compound & space group & system & theory & remark & result \\
\hline
cubic MgZrPdZn & F-43m & - & WC & - & calculated band gap 0.00 eV \\
trigonal Sn3Ge4C & P3m1 & V_C[0] center, 32-atom supercell, elemental reference states & DFT-LDA & doubtful: it includes the strain energy of another functional's geometry & formation energy -2.44 eV \\
Cd4Zn2Se5Te & Cm & neutral Zn vacancy (next to 3 Se and 1 Te), 36-atom cell, from the pure elements & BLYP & doubtful: it includes the strain energy of another functional's geometry & formation energy 2.72 eV \\
monoclinic Ba4SiCl4 & C2/m & La_Ba center (next to 4 Cl and 2 Si), substituted fraction x = 1/12 & HSE06 hybrid DFT & doubtful: it includes the strain energy of another functional's geometry & substitution energy 0.53 eV \\
cubic MgIrCoAl (110) surface & F-43m & slab thickness = 4.2 Å & GGA-PBEsol & - & surface energy 1.79 J/m2 \\
GaBAs2 & P3m1 & neutral B-on-Ga antisite (site 1 of 3), 48-atom cell & SCAN & - & calculated widest gap near the Fermi level 0.439 eV; calculated gap between filled and empty levels 0.439 eV \\
orthorhombic Ca6As3O2 & Fmmm & Ge_As center (8-fold site), substituted fraction x = 1/9 & HSE06 hybrid DFT & - & density of states within about 0.4 eV of the Fermi level 0.401 states/eV per atom \\
orthorhombic Zr4PtGa3 & Pmm2 & Ga_Pt[0] center, supercell of 32 atoms & HSE06 hybrid DFT & - & density of states within about 0.4 eV of the Fermi level 0.531 states/eV per atom \\
orthorhombic Sr3GeSe4 & Pmn21 & V_Sr[0] center (site 2 of 2), 32-atom supercell, elemental reference states & r2SCAN meta-GGA & - & formation energy 5.91 eV \\
tetragonal Y3Ag2In (110) surface & P4/mmm & slab thickness = 7.6 Å & r²SCAN+SOC & doubtful: it includes the strain energy of another functional's geometry & surface energy 1.07 J/m2 \\
cubic Pt7In & Fm-3m & Ge_In center, substituted fraction x = 1/4 & OFR2 & - & density of states within about 0.4 eV of the Fermi level 1.023 states/eV per atom \\
rhombohedral Sc4PtNi2Au (10-10) surface & R-3m & slab thickness = 5.3 Å & r²SCAN+rVV10 & - & density of states within about 0.2 eV of the Fermi level 0.760 states/eV per atom \\
orthorhombic Mn2CoB2 & Cmmm & - & MACE-MPA-0 (machine-learned potential) & - & shear modulus (Hill average) 161.2 GPa; Young's modulus (Hill average) 371.2 GPa; Poisson's ratio (Hill average) 0.151 \\
tetragonal LaAg5F8 & I-4m2 & Cd_Ag center (site 2 of 2), substituted fraction x = 1/10 & HSE06 hybrid DFT & - & calculated widest gap near the Fermi level 2.304 eV; calculated gap between filled and empty levels 0.000 eV \\
SrAgIn2Sn & I4mm & (100) surface, 9.2 Å film & BEEF-vdW & - & work function 3.91 eV \\
tetragonal PtNi3Ge2 & P4mm & Ga_Ge center (next to 5 Ni and 4 Pt), 25% Ga-doped & GGA-PBEsol & - & density of states within about 0.4 eV of the Fermi level 0.349 states/eV per atom \\